Calculated properties

Within LDA, orthorhombic VMoW2S8 (Pmm2) (-0.75% biaxial strain in the (010) plane) is found to have a density of states within about 0.4 eV of the Fermi level of 0.239 states/eV per atom, an energy relative to the unstrained cell of 1.724 meV/atom and a mean in-plane stress, positive in tension of -2.240 GPa.